Computed values

Calculations on Y$_3$TiN [Pm$\bar{3}$m] with PET-OMat-S (machine-learned potential) yield a volume of 22.5 Å³/atom.

Calculations on Nb$_3$MoRu$_2$ [P4/mmm] (-1% biaxial strain in the (001) plane) with r2SCAN yield an electronic density of states near the Fermi level (within about 0.2 eV) of 0.712 states/eV per atom, a ΔE vs. the undeformed cell of 4.475 meV atom⁻¹ and an average in-plane normal stress (+ tensile, − compressive) of -4.269 GPa.